CuZnS2O8 (C2/m), +0.75% biaxial strain in the (001) plane by SevenNet-l3i5 (machine-learned potential) => cell volume per atom 11.8 Å^3/atom